crystal & symmetry & functional & plasma frequency [eV] & root-mean-square Fermi velocity [×10⁵ m/s] & ρλ [×10⁻¹⁶ Ω m²] & lowest free-carrier plasma energy [eV] & maximum plasma frequency [eV] & ρλ product along the best axis [×10⁻¹⁶ Ω m²] \\
\hline
ScAg2Zn6 & Immm, No. 71 & r2SCAN & 5.17 & 6.78 & 13.5 & 4.85 & 5.59 & 11.9 \\
TlCoPaS3 & Cmcm, No. 63 & r2SCAN & 0.86 & 1.59 & 114 & 0.16 & 1.35 & 47.6 \\
Hf3NiIr2GaAl2 & Amm2, No. 38 & r2SCAN & 1.91 & 3.00 & 46.8 & 1.04 & 2.93 & 23.4 \\
TaIr2Pd & P4/mmm, No. 123 & r2SCAN & 4.72 & 4.33 & 10.7 & 4.47 & 4.84 & 10.3 \\
Co13Zn3 & Amm2 & r2SCAN & 5.55 & 4.33 & 11.4 & 5.48 & 5.62 & 9.67 \\
La5Zn2O2 & Ima2, No. 46 & r2SCAN+rVV10 & 1.78 & 2.43 & 40.5 & 1.54 & 1.99 & 30.9 \\
SrLa2Pd4Ge4 & Immm & r2SCAN & 3.54 & 4.00 & 16.8 & 2.81 & 3.90 & 13.2 \\
Zr2As5 & Cmcm, No. 63 & r2SCAN+rVV10 & 4.05 & 5.80 & 20.1 & 1.19 & 4.92 & 13.7 \\